## zinc-blende SiGe, applied [110]–[001] shear of +2.25%
revPBE results
energy difference ΔE with respect to the unstrained lattice: 2.350 meV atom⁻¹
τ: 1.505 GPa

## TiTaC2 (P2/m, no. 10), [001] axis strained by +1.5%, remaining dimensions unchanged
TPSS results
density of states N(E) averaged over approximately EF ± 0.4 eV: 0.293 states/eV per atom

## CdSnSTe (R3m, no. 160)
MACE-MPA-0 (machine-learned potential) results
elastic constant C44: 6.28 GPa
VRH Poisson's ratio: 0.394
longitudinal sound speed in the polycrystalline material: 2.663 km/s
transverse acoustic velocity vT in polycrystalline form: 1.113 km/s
Debye temperature from elastic constants: 124.8 K

## In2GaAlO6 (Cm, no. 8), (100) in-plane biaxial strain of -3.6%, no out-of-plane cell relaxation
SevenNet-l3i5 (machine-learned potential) results
energy difference ΔE with respect to the unstrained lattice: 31.09 meV atom⁻¹
average in-plane stress (tensile positive): -12.03 GPa